DFT results

| Crystal | Symmetry | Case | Method | Interatomic distance of the most elongated Sc-N neighbor pair at 0% strain in tension [Å] | Interatomic distance of the most elongated Sc-N neighbor pair at 1% strain in tension [Å] | Interatomic distance of the most elongated Sc-N neighbor pair at 2.5% strain in tension [Å] | Interatomic distance of the most elongated Sc-N neighbor pair at 5% strain in tension [Å] | Interatomic distance of the most elongated Sc-N neighbor pair at 7.5% strain in tension [Å] | Interatomic distance of the most elongated Sc-N neighbor pair at 10% strain in tension [Å] |
|---|---|---|---|---|---|---|---|---|---|
| AlN | P63mc | ordered alloy with Sc on 1 of 4 Al sites, wurtzite structure, neutral Al3ScN4 cell of symmetry P3m1, Sc fills whole (0001) planes, in tension along [0001], other stresses relaxed | r2SCAN | 2.157 | 2.167 | 2.185 | 2.223 | 2.271 | 2.335 |